According to PET-OMat-S (machine-learned potential), the (010) face of Zr$_2$Ti$_3$Ni$_2$ [C2/m, No. 12] (film thickness 9.7 Å) has a surface energy of 1.82 J/m².
According to SevenNet-l3i5 (machine-learned potential), the (001) face of MoCo$_2$ [Cmcm, No. 63] (film thickness 6.1 Å) has a surface energy of 2.85 J/m².
According to DFT (PBEsol), the Rh₂ZnB (110) surface [Cmcm, No. 63] (film thickness 8.4 Å) has a surface energy of 2.34 J/m².
According to r2SCAN meta-GGA, the (100) face of PdFeOTe [P4/nmm, No. 129] (film thickness 7.7 Å) (remark: doubtful: it includes the strain energy of another functional's geometry) has a surface energy of 0.74 J/m².
According to PET-OMat-S (machine-learned potential), the (10$\bar{1}$1) face of MgZn$_2$N$_2$ [P$\bar{3}$m1, No. 164] (film thickness 5.1 Å) has a surface energy of 0.86 J/m².
At the revTPSS level, the (010) face of HfSiC$_2$ [Pmc2$_1$, No. 26] (film thickness 18.6 Å) (remark: doubtful: it includes the strain energy of another functional's geometry) shows a surface energy of 2.11 J/m².
At the DFT (PBEsol) level, the (10$\bar{1}$0) face of Cd$_6$SSe$_5$ [P31m, No. 157] (film thickness 19.2 Å) shows a surface energy of 0.31 J/m².
According to PET-OMat-S (machine-learned potential), the (11$\bar{2}$0) face of ZnInAsTe [R3m, No. 160] (film thickness 8.6 Å) has a surface energy of 0.35 J/m².
According to HSE06 hybrid DFT, the (101) face of BaRuP [P4/nmm, No. 129] (film thickness 7.4 Å) (remark: doubtful: it includes the strain energy of another functional's geometry) has a surface energy of 0.95 J/m².
According to r2SCAN meta-GGA, the (110) face of MgRhCoSi [F$\bar{4}$3m, No. 216] (film thickness 4.1 Å) has a surface energy of 1.47 J/m².
At the rev-vdW-DF2 level, the (110) face of CaLa$_2$Zn [P4mm, No. 99] (film thickness 7.7 Å) (remark: doubtful: it includes the strain energy of another functional's geometry) shows a surface energy of 0.79 J/m².
At the r²SCAN+rVV10 level, the (11$\bar{2}$0) face of MgTi$_5$ [P$\bar{6}$m2, No. 187] (film thickness 7.3 Å) (remark: doubtful: it includes the strain energy of another functional's geometry) shows a surface energy of 1.94 J/m².
At the HSE06 hybrid DFT level, the (100) surface of Hf2ZrN [Cmmm] (9.6 Å film) (remark: doubtful: it includes the strain energy of another functional's geometry) shows a surface energy of 1.87 J/m².
According to MS1, the (110) face of CaMoO$_4$ (calcium molybdate) [I4$_1$/amd, No. 141] (film thickness 7.8 Å) (remark: doubtful: it includes the strain energy of another functional's geometry) has a surface energy of 0.51 J/m².
According to HSE06 hybrid DFT, the (010) face of MgCd$_5$Te$_6$ [Cm, No. 8] (film thickness 13.7 Å) has a surface energy of 0.24 J/m².
According to PET-OMat-S (machine-learned potential), the (10$\bar{1}$1) face of IrCo [R$\bar{3}$m, No. 166] (film thickness 4.5 Å) has a surface energy of 2.37 J/m².
At the DFT-LDA level, the (100) face of Ca$_3$Cu$_2$Al$_7$ [C2/m, No. 12] (film thickness 4.5 Å) (remark: doubtful: it includes the strain energy of another functional's geometry) shows a surface energy of 1.17 J/m².
At the MACE-MPA-0 (machine-learned potential) level, the (0001) surface of Mn2Ga2Sn [P-3m1] (14.9 Å film) shows a surface energy of 1.18 J/m².
According to HISS, the (010) surface of Rb2SrSn2Se4 [C2/m] (6.3 Å film) (remark: doubtful: it includes the strain energy of another functional's geometry) has a surface energy of 0.35 J/m².
According to r2SCAN meta-GGA, the (100) face of K$_3$OBr [P4/mbm, No. 127] (film thickness 10.9 Å) has a surface energy of 0.30 J/m².
According to BEEF-vdW, the (110) face of Sc$_5$RuPd$_4$ [P4/mmm, No. 123] (film thickness 9.1 Å) (remark: doubtful: it includes the strain energy of another functional's geometry) has a surface energy of 1.36 J/m².
According to HISS, the (101) face of Mg$_5$Au$_4$Ge [P4/mmm, No. 123] (film thickness 9.5 Å) (remark: doubtful: it includes the strain energy of another functional's geometry) has a surface energy of 1.05 J/m².
According to DFT (PBEsol), the (100) face of LaPdZnGa$_2$ [I$\bar{4}$m2, No. 119] (film thickness 8.7 Å) has a surface energy of 1.22 J/m².
According to HSE06 hybrid DFT, the (11$\bar{2}$0) face of MoRuGe [P$\bar{6}$m2, No. 187] (film thickness 8.4 Å) (remark: doubtful: it includes the strain energy of another functional's geometry) has a surface energy of 2.47 J/m².
According to r²SCAN+SOC, the (110) face of In$_4$SnTe$_5$ [I4/mmm, No. 139] (film thickness 12.4 Å) (remark: doubtful: it includes the strain energy of another functional's geometry) has a surface energy of 0.19 J/m².
At the HSE06 hybrid DFT level, the (110) surface of Rh3CoGa4 [P4/mmm] (8.4 Å film) (remark: doubtful: it includes the strain energy of another functional's geometry) shows a surface energy of 1.51 J/m².
At the HSE12s level, the (100) face of ScZr$_2$Au$_6$ [C2/m, No. 12] (film thickness 6.5 Å) (remark: doubtful: it includes the strain energy of another functional's geometry) shows a surface energy of 1.86 J/m².
At the HSE06 hybrid DFT level, the (101) face of Nb$_4$Ir$_5$Zn [P4/mmm, No. 123] (film thickness 8.5 Å) (remark: doubtful: it includes the strain energy of another functional's geometry) shows a surface energy of 2.87 J/m².
According to HSE06 hybrid DFT, the (001) face of RuGa$_2$ [Fddd, No. 70] (film thickness 10.8 Å) (remark: doubtful: it includes the strain energy of another functional's geometry) has a surface energy of 1.93 J/m².
According to TM, the (010) face of FePdSb$_4$ [P2$_1$/c, No. 14] (film thickness 12.7 Å) (remark: doubtful: it includes the strain energy of another functional's geometry) has a surface energy of 0.59 J/m².
According to rev-vdW-DF2, the (100) surface of Cs2MgCl4 [I4/mmm] (10.1 Å film) (remark: doubtful: it includes the strain energy of another functional's geometry) has a surface energy of 0.27 J/m².
At the r2SCAN meta-GGA level, the (11-20) surface of V4ZnGeC2 [P-6m2] (7.3 Å film) shows a surface energy of 2.60 J/m².